{"formula": "bare monoclinic HfO2(-111)", "case": "surface Hf atom (bonded to 6 O, and to O of the adsorbate; 1.4 Å below the adsorbate-free surface's top heavy atom; one of 2 alike) beside the adsorbed product of the step CCTBA → CO* + C11H10Co2O5* (CCTBA dissociates at its Co-C bond), coverage 0.76 per nm²", "xc": "HSE06 ΔSCF on r²SCAN+rVV10 geometries", "remark": "its lab check passed, but had no case like this; its calibration, in a metal, may not carry over; the product may have lower forms; less sure for a transition metal in a compound", "Hf 4f7/2 binding energy (referenced to the vacuum level of the adsorbate-free surface, calibrated to one measured line) [eV]": 21.70}
{"formula": "reaction Ni(CH2CHCH2)(Cp)* → Ni(CH2CHCH)(Cp)* + H* on Ni/Si-terminated NiSi(111) precovered with 7.8 Ni per nm²", "case": "supercell area of 1.16 nm²", "xc": "RPBE//rev-vdW-DF2", "remark": "an adsorbed state may be short-lived; the barrier may be far too high, as the path may not begin at the reactant's lowest pose", "energy barrier for the surface reaction from the adsorbed initial state [eV]": 0.80}
{"formula": "six-coordinated surface site of ScF3(100)", "case": "ligand transfer F* + SiCl2(CH3)2 → Cl* + SiFCl(CH3)2, which hands Cl to a top Sc atom (originally bonded to 6 F), 1.62 nm² supercell", "xc": "r²SCAN+rVV10", "ZPE contribution to the adsorption energy of the unreacted adsorbed state [eV]": 0.04}
{"formula": "AlN", "case": "Au_{Al} defect, charge +1, spin 3/2, about C3v symmetry, nucleus: N with 3 Al at 1.89 to 1.90 Å and 1 Au at 2.12 Å, 2.12 Å from the atom with the most spin", "xc": "hybrid DFT (HSE06)", "isotropic ¹⁴N hfcc [MHz]": 5.87, "axial part b of the ¹⁴N hyperfine interaction (A∥ = a_iso + 2b) [MHz]": 5.69, "¹⁴N nuclear quadrupole coupling constant [MHz]": 4.07, "EFG asymmetry (V_xx − V_yy)/V_zz": 0.00, "Voronoi spin population of the atom [electrons]": 0.418, "s-projected spin magnetization within the atom's PAW sphere [electrons]": 0.012}